First-principles data

Sn substituting for Al at the Σ3 (112)[1-10] symmetric tilt grain boundary in CsCl-type IrAl, one solute atom per 0.88 nm²; r²SCAN (remark: not checked against measurements); ΔE_seg for the lowest-energy segregation site, bulk IrAl substitutional reference (negative = attractive): -1.01 eV
Ti substitution for Ir at the coincidence-lattice interface between IrAl(110) and O-terminated α-quartz SiO2(0001), solute coverage 1 atom per 1.27 nm², 10:6 coincidence cell, 0° rotation, SiO2 strained 1.4% and -0.6%; GGA-PBEsol (remark: not checked against measurements; an idealized interface, with no sites tried inside the SiO2; the partner has distorted); ΔE_seg for the lowest-energy segregation site, bulk IrAl substitutional reference (negative = attractive): -4.26 eV